First-principles data

formula	symmetry	system	method	remark	result	measured
IrAsI	-	two-dimensional structure	DFT (PBEsol)	doubtful	average DOS within approximately ±0.4 eV of the Fermi level 0.648 states/eV per atom	-
La4InSnGe4	P4/m, #83	neutral Ge vacancy (V_Ge), 30-atom cell, from the pure elements	PBE+D3(BJ)	doubtful: it includes the strain energy of another functional's geometry	energy of formation 1.74 eV	-
TaNbAsP(010) surface	Imm2, #44	10.2 Å film	r²SCAN+SOC	-	vacuum work function 4.69 eV	-
In6Se3Te2S	Cm, #8	-	PBE+D3(BJ)	-	bulk modulus K 25 GPa	-
GaAl7N6P2	P1	neutral Al interstitial, 32-atom cell	DFT (PBE)	-	maximum host-atom displacement Δr_max 0.816 Å	-
HfZr3O8	I-42m, #121	neutral O vacancy (V_O) (next to 2 Zr), 24-atom cell, from the pure elements	MACE-MPA-0 (machine-learned potential)	-	energy of formation 5.75 eV	-
SnSi3C4	P3m1	(11-20) surface, 4.8 Å film	DFT-LDA	doubtful: it includes the strain energy of another functional's geometry	surface formation energy 2.67 J/m^2	-
CdB4Sn	Pmmm, #47	Al on the Cd site (Al_Cd), 1 in 4	PET-OMAD-S (machine-learned potential)	-	substitution energy E_sub -0.84 eV	-
zincblende carborundum(110) surface	-	10.8 Å film, hydrogen-capped	HSE06@PBE	-	ionization potential (IP) 5.68 eV	-
zincblende hafnium monocarbide(110) surface	-	3.5 Å film	PET-OMat-S (machine-learned potential)	-	surface formation energy 1.86 J/m^2	HfC (phase not stated): mean surface energy 1.825 J/m² (1773 K, multiphase equilibrium)
ytterbium monotelluride	-	(001) surface slab, about 12 Å thick	HSEsol	-	E_vac − E_CBM 3.29 eV	-
germanium monoselenide	-	S on the Se site (S_Se) in a sheet, 1 in 18	HSE06@PBE	-	E_vac − E_CBM 3.15 eV	-
NaBiF6	Fm-3m	(001) surface, 4.3 Å film	r2SCAN meta-GGA	doubtful	minimum interatomic distance 1.982 Å	-
AlIn3PAs2Sb	Amm2, #38	-	r2SCAN meta-GGA	-	mass density 6.198 g cm⁻³; mean nearest-neighbour (NN) spacing 2.705 Å; a 3.930 Å; b-axis length 8.125 Å; cell length c 11.31 Å; average bond length from In to its 6 closest atoms 2.875 Å	-
AgMg3	-	(0001) film, about 12 Å thick	DFT (PBE)	doubtful	average DOS within approximately ±0.2 eV of the Fermi level 0.399 states/eV per atom	-
Be2CdZnTe3Se(010) surface	Cm, #8	10.3 Å film	HSE06@PBE	-	E_vac − E_CBM 3.20 eV	-
Cr4Mo3WN8	P-3m1	-	PET-OMat-S (machine-learned potential)	doubtful: the cell and its end members may not have kept one structure	mixing energy relative to CrMoN2 and CrWN2 in the P-3m1 structure -1.209 meV atom⁻¹	-
Ni2Ga3	P-3m1	(0001) surface, 4.9 Å film	DFT (PBE)	-	mean nearest-neighbour (NN) spacing 2.502 Å; slab thickness d between the centres of the outermost atoms 3.429 Å; minimum interatomic distance 2.492 Å	-
In3P2As(100) surface	I4/mmm, #139	5.9 Å film	DFT (PBEsol)	-	vacuum work function 4.67 eV	-
Y2InGa9N12	P1	-	PET-OMat-S (machine-learned potential)	-	transverse elastic wave velocity in the polycrystal 3.444 km s⁻¹; elastic-constant Debye temperature T_D 485.3 K	-
L10 PtFe	P4/mmm	(110) surface, 3.8 Å film	DFT (PBEsol)	-	average DOS within approximately ±0.2 eV of the Fermi level 0.961 states/eV per atom; spin polarization near E_F -56.48 %; maximum spin magnetic moment on a single atom 3.053 μ_B	-
Fe2Co3PtNi2	Pmmm	Mn substituting for Fe (next to 4 Co, 4 Ni and 4 Pt), 12.5% Mn	DFT (PBEsol)	-	a 3.587 Å; b-axis length 3.594 Å; cell length c 7.011 Å; average bond length at the dopant site (12 nearest neighbors) 2.570 Å; relative change in volume per atom 0.245 %	-
In2GaAs3	Imm2	(100) surface, 6.4 Å film	DFT (PBEsol)	-	E_vac − E_CBM 4.43 eV	-
In2Ga2SbP3	R3m, #160	-	DFT (PBE)	doubtful: the cell is unstable against strain in DFT	elastic stiffness coefficient c11 43.11 GPa; elastic stiffness coefficient c12 98.30 GPa; elastic stiffness coefficient c13 28.60 GPa; elastic stiffness coefficient c33 116.2 GPa; elastic stiffness coefficient c44 27.75 GPa	-